Simulation summary

Calculations on RuF₂Br₂ [Cmmm, #65] with r2SCAN+rVV10 (remark: not the ground state) yield a net spin moment of 0.40 μB/atom.

Calculations on Co$_{2}$La$_{2}$Mg [Cmmm, No. 65] (-1.2% uniaxial strain along [001]) with DFT (r2SCAN) yield a net spin moment of 0.39 μB/atom.

With AM05, we obtain for Ni$_{7}$FeB$_{4}$ [Cmm2, No. 35] (+3% shear strain between [001] and [010]) a net spin moment of 0.15 μB/atom.

With DFT (PBEsol), we obtain for BiFe$_{2}$CaO$_{6}$ [R3, No. 146] (spins alternating (0001) planes) a net spin moment of 0.09 μB/atom.

With vdW-DF-C09, we obtain for FeKSe$_{2}$ [C2/c, No. 15] a net spin moment of 0.00 μB/atom.

With DFT (PBEsol), we obtain for NpRh2Ge2 [I4/mmm] a net spin moment of 0.83 μB/atom.

Calculations on Ti2Co7 [Fmmm] with optB86b-vdW yield a net spin moment of 0.77 μB/atom.

With DFT (PBEsol), we obtain for Zn$_{2}$GeVP$_{4}$ [I-4, No. 82] a net spin moment of 0.12 μB/atom.

Calculations on SnCoPtMn [F-43m, No. 216] with SOGGA11 yield a net spin moment of 1.36 μB/atom.

Calculations on NiLiRb$_{2}$F$_{6}$ [Fm-3m, No. 225] (spins alternating (111) planes) with AM05 yield a net spin moment of 0.00 μB/atom.

With r2SCAN+rVV10, we obtain for CoCa$_{2}$I$_{6}$ [P-31m, No. 162] (at 1 GPa) a net spin moment of 0.33 μB/atom.

With DFT (PBEsol), we obtain for FeMnGe [P6$_{3}$/mmc, No. 194] a net spin moment of 0.89 μB/atom.

Calculations on TiCo4Pt3 [I4/mmm] (at 9 GPa) with PBEsol+SOC yield a net spin moment of 0.63 μB/atom.

With MS-PBEl, we obtain for ScHfIrCo [F-43m] a net spin moment of 0.26 μB/atom.

With AM05, we obtain for CuCoBa$_{2}$N$_{2}$ [Pmmm, No. 47] a net spin moment of 0.00 μB/atom.

Calculations on PbAlFe$_{14}$ [Cmmm, No. 65] with GAM yield a net spin moment of 2.26 μB/atom.

Calculations on Fe$_{6}$SiC$_{2}$F$_{6}$ [P-31m, No. 162] (on the lattice of Ti6SiC2F6) with rev-vdW-DF2 yield a net spin moment of 0.82 μB/atom.

With DFT (PBEsol), we obtain for MnNiZn6 [I4/mmm] (at 12 GPa) a net spin moment of 0.00 μB/atom.

With PBEsol+SOC, we obtain for ScNbMn2 [P4/mmm] a net spin moment of 0.34 μB/atom.

Calculations on MnGe [P213] (+3% uniaxial strain along [001], other dimensions held) with HSE12s yield a net spin moment of 1.63 μB/atom. In the lab, unstrained MnGe (B20, P213) shows a saturation moment per atom of 0.95 μB (in a saturating field, 5 K, approximate; field-induced technical saturation above about 13 T, helimagnet, magnetization curves).

With DFT (PBEsol), we obtain for CuTmGe [P6$_{3}$mc, No. 186] a net spin moment of 0.53 μB/atom.

With DD-r2SCANH, we obtain for Ni$_{2}$PbBr$_{6}$ [P-31m, No. 162] a net spin moment of 0.44 μB/atom.

Calculations on Fe$_{2}$SrBa$_{3}$Se$_{9}$ [P3m1, No. 156] (at 3 GPa) with SOGGA (remark: not the ground state) yield a net spin moment of 0.01 μB/atom.

With DFT-LDA, we obtain for Fe$_{3}$Ta$_{2}$Hf [P4/mmm, No. 123] a net spin moment of 0.28 μB/atom.

Calculations on AlFeGe [Pnma, No. 62] with DFT (PBEsol) yield a net spin moment of 0.33 μB/atom.

With hybrid DFT (HSE06), we obtain for CrTlO$_{2}$Cl$_{2}$ [Pmm2, No. 25] (spins alternating (010) planes) a net spin moment of 0.00 μB/atom.

Calculations on Mo4CrMn3 [P4/mmm] with DFT (r2SCAN) (remark: doubtful) yield a net spin moment of 0.59 μB/atom.

Calculations on RuFeK$_{2}$O$_{6}$ [R3m, No. 160] (-1% uniaxial strain along [0001]) with OFR2 yield a net spin moment of 0.16 μB/atom.

Calculations on BiVSe4 [C2/m] with BEEF-vdW yield a net spin moment of 0.09 μB/atom.

With SOGGA, we obtain for Co$_{6}$IrMo [P4/mmm, No. 123] a net spin moment of 0.56 μB/atom.

With N12, we obtain for CrZr$_{3}$Se$_{6}$ [R-3, No. 148] a net spin moment of 0.24 μB/atom.

With DFT (PBEsol), we obtain for CoNb$_{2}$ [P-3m1, No. 164] (-2% biaxial strain in the (0001) plane) a net spin moment of 0.31 μB/atom.